DFT results

When Mg3AlGaS6 (R3m) is calculated with MACE-MPA-0 (machine-learned potential), the C44 is 14.05 GPa, the Hill-averaged Poisson ratio is 0.363, the longitudinal sound velocity vl (polycrystalline) is 5.612 km/s, the polycrystalline transverse sound velocity is 2.601 km/s and the Debye temperature from elastic constants is 313.4 K.

We ran PBEsol on Sc2SiGe (Amm2) and found that its volume per atom is 18.1 A^3/atom.

When TiCu2Al (Fm-3m) (+3% uniaxial strain along [110], other dimensions held) is calculated with vdW-DF2, the lowest zone-centre optic mode frequency (negative when imaginary) is 119.8 cm-1.

We ran HSE06 on CdSc2ZrO (P4/mmm) (on the lattice of MgSc2ZrO) and found that its lowest zone-centre optic mode frequency (negative when imaginary) is 126.3 cm-1.